Simulation summary

| compound | symmetry | theory | result |
|---|---|---|---|
| Th5GeSe4 | Immm | r²SCAN+rVV10 | NN Th–Ge separation 2.96 angstrom; NN Th–Se separation 2.96 angstrom |
| CoRuRh2 | P4/mmm | r2SCAN meta-GGA | NN Co–Rh separation 2.61 angstrom; NN Ru–Rh separation 2.67 angstrom |